Computed values

the aqueous equilibrium [Ni(H2O)6]²⁺ + C7H4O3²⁻ ⇌ [Ni(C7H4O3)(H2O)4] + 2 H2O, ligand, in any protonation state: salicylate | ωB97M-V/SMD//B3LYP-D4 with no outer waters (remark: this method missed its lab check; the method's mean absolute error on like measurements is 8.1 log units) | log₁₀ K_bind (25 °C): 20.4 | Δ_rG° at 25 °C: -116.4 kJ mol⁻¹
reaction AlH(dmap)* → AlH* + dmap* on Al-terminated θ-CuAl2(001), dmap: 1-dimethylamino-2-propoxide | RPBE//rev-vdW-DF2 (remark: this method puts whole depositions too far uphill) | reaction energy with each species adsorbed separately: 0.31 eV
boron-doped germanium (Fd-3m) with a substitutional dopant concentration of 3.4×10²⁰ cm⁻³ (0.781 at.%), non-SOC calculation, ordered array of neutral impurities, host at its undoped r2SCAN lattice constants, conduction band edge defined at L | r2SCAN (remark: not checked against measurements) | doping-induced valence band edge shift (aligned at the host cores): 0.026 eV | spectral weight retained by the valence band edge: 99 % | B character of the VBM: 0.7 % | conduction-band shift ΔE_c relative to the undoped crystal, aligned at the host cores: 0.011 eV | spectral weight retained by the conduction band edge: 99 % | B contribution to the conduction band minimum: 0.4 %
gaseous ZrMe3, name: trimethylzirconium | binary-encounter-Bethe (BEB) theory on Hartree-Fock orbitals with an ωB97M-V threshold (remark: not checked against measurements; Hartree-Fock's electronic state may differ from DFT's) | total electron ionization cross section at 8 eV: 0.329 Å² | total electron ionization cross section at 10 eV: 0.731 Å² | total electron ionization cross section at 12 eV: 1.61 Å² | total electron ionization cross section at 15 eV: 3.26 Å² | total electron ionization cross section at 20 eV: 6.78 Å² | total electron ionization cross section at 30 eV: 11.1 Å²
amorphous InGaZnO_x (In/Ga/Zn molar ratio 1/1/4), Zn atom (bonded to 4 O; 2.79 Å from the defect) at interstitial H (charge -1; as H on metal; nearest metals Zn at 1.6 Å, Zn at 1.9 Å, Zn at 2.6 Å, Zn at 2.8 Å and Zn at 2.9 Å) | LAK on r²SCAN geometries (remark: such values missed their lab check; a learned potential made the glass; usually not the lowest form at this charge; includes a lasting rearrangement of the glass; the sign means little, as η is near 1) | ⁶⁷Zn C_Q: -14.0 MHz
the reaction CHCH(CH)O* → CHCH(C)O* + H* on Ir(211) | RPBE//rev-vdW-DF2 | intrinsic activation energy of the surface step, from the adsorbed reactant: 0.73 eV
isolated system of one neutral vanadium atom and one neutral lanthanum atom, lowest state found, impact parameter b = 0, vs. E_cm | scalar-relativistic PBE0 (remark: not checked against measurements) | closest-approach distance at 1000 eV: 0.612 Å | closest-approach distance at 3000 eV: 0.438 Å
W2N (I41/amd), randomly placed O atoms on N sites, 6.2 per 100 lattice sites, or 19% of the N sites | PBEsol | typical O–O nearest-neighbor distance: 3.96 Å | typical nearest-neighbor distance from O to N: 2.68 Å | typical nearest-neighbor distance from O to W: 2.11 Å | typical N–N nearest-neighbor distance: 2.81 Å | typical nearest-neighbor distance from N to W: 2.09 Å | typical W–W nearest-neighbor distance: 2.70 Å